Calculated properties

Task: estimate the PET-MAD corrected by r2SCAN+U, by classical dynamics result for BaLaF₅ [C2/c] (element: F, temperature: 800, vacancies: 0) (remark: from simulated cells that differ widely).
Answer: log10 of F's tracer diffusion coefficient (or its upper limit) at 800 K in the perfect crystal, in dynamics under a potential corrected by DFT -7.58 cm²/s

Q: What does PET-MAD corrected by r2SCAN+U, by classical dynamics give for RbBaBiF₆ [Cm] (element: F, temperature: 800, vacancies: 0)?
A: The log10 of F's tracer diffusion coefficient (or its upper limit) at 800 K in the perfect crystal, in dynamics under a potential corrected by DFT is -5.04 cm²/s, the log ionic conductivity of F (or its upper limit) at 800 K in the perfect crystal is 0.07 log₁₀ of S/cm and the activation energy of F's diffusion in the perfect crystal, in dynamics under a potential corrected by DFT is 0.26 eV.

Task: estimate the PET-OMat corrected by r2SCAN+U, by classical dynamics result for Cs₂RbCuF₆ [Fm3̄m] (remark: an upper limit).
Answer: log10 of F's tracer diffusion coefficient (or its upper limit) at 800 K in the perfect crystal, in dynamics under a potential corrected by DFT -8.50 cm²/s and log ionic conductivity of F (or its upper limit) at 800 K in the perfect crystal -3.67 log₁₀ of S/cm